* BaSrCaIn2Sb4 in P21/m, 2 + 2 superlattice: r2SCAN meta-GGA mean interatomic distance between barium and its 7 nearest neighbouring atoms 3.630 Å, mean interatomic distance between strontium and its 7 nearest neighbouring atoms 3.543 Å